[r2SCAN shifted to the HSE06 gap] LiGaSi2O6 clinopyroxene (C2/c, monoclinic): onset of direct absorption at 1 per μm = 6.76 eV, computed onset above band gap = 0.25 eV, onset of direct absorption at 10 per μm = 7.83 eV, direct absorption at 589 nm = 0.00 per μm, efficiency of an ideal solar cell 0.5 μm thick by direct absorption = 0.0 %